r²SCAN with HSE06 band edges run on NaY(PO4)F [C2/m], O_{i} (remark: further charges may be stable) finished: (+2/+1) thermodynamic transition level above the valence band edge = 0.59 eV, (+2/+1) thermodynamic transition level below the conduction band edge = 6.93 eV, (+1/0) thermodynamic transition level above the valence band edge = 1.20 eV, (+1/0) thermodynamic transition level below the conduction band edge = 6.32 eV, (0/−2) thermodynamic transition level above the valence band edge = 3.65 eV, (0/−2) thermodynamic transition level below the conduction band edge = 3.87 eV
HSE06 run on Sr3WO6 [R-3], C on O's site, site 18f at 0.03 0.18 0.41 (remark: further charges may be stable) finished: (+4/+3) thermodynamic transition level above the valence band edge = 0.66 eV, (+4/+3) thermodynamic transition level below the conduction band edge = 4.08 eV, (+3/+2) thermodynamic transition level above the valence band edge = 1.91 eV, (+3/+2) thermodynamic transition level below the conduction band edge = 2.82 eV, (+2/+1) thermodynamic transition level above the valence band edge = 3.04 eV, (+2/+1) thermodynamic transition level below the conduction band edge = 1.70 eV
HSE06 run on stannite Cu2CdGeS4, (001)-oriented surface, terminated by a half-occupied layer of Cu, with 2 S beneath, from the bulk band edges finished: E_vac − E_CBM = 3.90 eV
r²SCAN+rVV10 run on GeSb [P-3m1] finished: closest Ge–Ge contact distance = 2.45 Å, shortest Ge–Sb bond length = 2.68 Å
r2SCAN run on SrAgSeF [P4/nmm], (101) surface, ending in Sr over AgF, from the bulk band edges finished: E_vac − E_CBM = 1.89 eV
r²SCAN with HSE06 band edges run on rutile TiO2 [P4_2/mnm], F_{O}, at the defect's most favorable μ limit (remark: further charges may be stable) finished: formation energy at the VBM for charge state +1 = -2.92 eV, formation energy at the VBM for charge state 0 = 0.28 eV
r²SCAN with HSE06 band edges run on RbHSO4 [Pc], Rb_{i} (remark: further charges may be stable) finished: (+1/0) thermodynamic transition level above the valence band edge = 4.38 eV, (+1/0) thermodynamic transition level below the conduction band edge = 2.98 eV
r²SCAN+rVV10 run on rock salt LaSb [Fm-3m], (110)-oriented surface, terminated by a half-occupied layer of LaSb, with LaSb beneath finished: work function φ = 3.84 eV